First-principles data

r2SCAN molecular dynamics run on Si(111) with an on-top H monolayer (one per top Si) in which F replaces H at an areal density of 7.8 nm⁻², recoil ejection of SiF from the surface, center-of-mass impulse on SiF along the outward normal, with its Si atom 1.61 Å below the highest atom and 3 Si-Si bonds to the substrate, cell area 1.15 nm², T = 0 K (remark: not checked against measurements) finished: outward kinetic energy left to the SiF once it has escaped (estimated after a recoil of 7.607 eV) = 0.38 eV, outward kinetic energy left to the SiF once it has escaped (estimated after a recoil of 8.812 eV) = 1.73 eV
r2SCAN molecular dynamics run on rearranged form of amorphous Si3N4 with F and NH, recoil ejection of SiF from the surface, kick along the outward normal to the group SiF as a whole, which has 3 Si-N bonds to the surface and whose Si lies 1.49 Å below the highest atom, 1.16 nm² cell at 0 K (remark: not checked against measurements; a learned potential made the glass) finished: outward kinetic energy left to the SiF once it has escaped (estimated after a recoil of 16.52 eV) = 0.68 eV, outward kinetic energy left to the SiF once it has escaped (estimated after a recoil of 17.43 eV) = 1.66 eV
r2SCAN molecular dynamics run on Si0.5Ge0.5(100)-(2×1), with one H on each dimer atom, then modified (H replaced by F: 1.6 per nm²), recoil ejection of SiF from the surface, kick along the outward normal to the group SiF as a whole, which has 3 Si-Ge bonds to the surface and whose Si lies 1.53 Å below the highest atom, 1.22 nm² cell at 0 K (remark: not checked against measurements) finished: outward kinetic energy left to the SiF once it has escaped (estimated after a recoil of 7.469 eV) = 0.16 eV, outward kinetic energy left to the SiF once it has escaped (estimated after a recoil of 8.512 eV) = 1.56 eV